Within LC-ωPBE-D3(BJ)/SMD//B3LYP-D4, the breaking of the silicon-silicon bond in SiH(SiH3)2-SiH3 (a molecular model of silicon) by the OH⁻ ion in water (no extra explicit H2O, [etchant] = 1 M, associative mechanism) (remark: this method missed its lab check; with so few waters the barrier may be far off) is found to have a Gibbs energy barrier at 25 °C (largest rise from the reactants or any minimum reached first) of 36.7 kJ/mol and a log10 of the Eyring rate per bond in s⁻¹ (25 °C, 1 mol/L of etchant) of 6.4.